DFT results

Ru(0001) slab with H adatoms in threefold fcc sites at full monolayer coverage, surface Ru atom (bonded to 3 H and 9 Ru, and to C of the adsorbate; 0.7 Å above the adsorbate-free surface's top heavy atom) beside intact adsorbed 1,3-dimethylimidazol-2-ylidene, coverage 0.99 × 10¹⁴ cm⁻²; r2SCAN+rVV10 (remark: at best metastable, as a reacted form is lower); length of the shortest ruthenium–hydrogen bond 1.74 angstrom; longest Ru–H bond length 1.77 angstrom; shortest Ru–Ru bond 2.77 angstrom; longest Ru–Ru bond 3.19 angstrom; d(Ru–C_ads) 2.06 angstrom